Er3Si5(11-21)/Si(001) contact with Al dopant atoms on interfacial Si sites (1.69×10¹⁴ per cm²) was studied in hybrid DFT (HSE06) (remark: another sort of site lies lower; an idealized interface; the same calculation in r2SCAN failed its lab check), where its relative energy E_rel on an interior Si lattice site (main interface site taken as zero) equals 1.33 eV, its ΔE (substituting for Si in Si atomic layer 3, relative to the main interface site) equals 0.93 eV, its solute energy measured from the principal interface site (substitutional for Si, third Er3Si5 atomic plane) equals 0.00 eV, its E_rel of the interface interstitial vs. the main interface site equals -0.20 eV and its energy change on moving the impurity from the main interface site to the Si site in the bulk of Er3Si5 equals -0.04 eV.

IrSi(001)/Si(111) contact with As dopant atoms on interfacial Si sites (1.3×10¹⁴ per cm²) was studied in hybrid DFT (HSE06) (remark: the contact is strongly strained; an idealized interface; the same calculation in r2SCAN failed its lab check), where its relative energy E_rel on an interior Si lattice site (main interface site taken as zero) equals 0.84 eV, its ΔE (substituting for Si in Si atomic layer 3, relative to the main interface site) equals 0.44 eV, its energy difference ΔE for Si-site substitution in the first Si atomic layer, measured from the main interface site equals 0.00 eV and its energy change on moving the impurity from the main interface site to the Si site in the bulk of IrSi equals 0.89 eV.